| crystal | method | remark | ΔrH(298 K) [kJ mol⁻¹] |
|---|---|---|---|
| the gas-phase reaction IrCl(CO)3 → IrCl(CO)2 + CO | r2SCAN+rVV10//PBE0-D3(BJ) | not checked against measurements | 149.9 |